PBEsol run on Pb3ZrTi2O9 (space group P4mm) finished: a-axis lattice constant = 3.953 Å, lattice parameter c = 12.60 Å, crystal density = 8.036 g/cc, average nearest-neighbor distance = 2.044 Å, shortest bond length from Zr to its first coordination sphere = 1.972 Å, d_max from Zr to its first coordination shell = 2.042 Å
optB88-vdW run on SnPSe3 (space group #12) finished: electron effective mass = 0.20 mₑ
PBE+D3(BJ) run on PdTeSe (space group #156), +1% biaxial strain in the (11-20) plane finished: a-axis lattice constant = 3.932 Å, lattice parameter c = 14.71 Å, crystal density = 7.993 g/cc, average nearest-neighbor distance = 2.610 Å, shortest bond length from Te to its first coordination sphere = 2.652 Å, d_max from Te to its first coordination shell = 2.664 Å
LDA run on tungsten telluride, atomically thin sheet finished: electron effective mass = 0.32 mₑ
MACE-MPA-0 (machine-learned potential) run on RuIr2Co (space group C2/m), +1.6% biaxial strain in the (001) plane, other dimensions held finished: energy relative to the unstrained structure = 15.74 meV per atom, avg. in-plane stress (+ = tension) = 11.07 GPa
rSCAN run on FePtNi2 (space group P4mm) finished: calculated energy band gap = 0.00 eV
MACE-MPA-0 (machine-learned potential) run on SnSiGe2 (space group Pmm2) finished: polycrystalline shear modulus in the Voigt-Reuss-Hill approximation = 28.18 GPa, VRH-averaged elastic modulus E = 73.62 GPa, Poisson's ratio (Hill) = 0.306, Vickers hardness HV from an empirical formula = 4.255 GPa, longitudinal sound velocity vl (polycrystalline) = 4.579 km/s, transverse acoustic velocity vT in polycrystalline form = 2.419 km/s
PBEsol run on Li2SrNb2S7 (space group #139) finished: crystal density = 3.620 g/cc, average nearest-neighbor distance = 2.470 Å, a-axis lattice constant = 4.857 Å, lattice parameter c = 19.90 Å, average first-shell bond length around the S site = 2.426 Å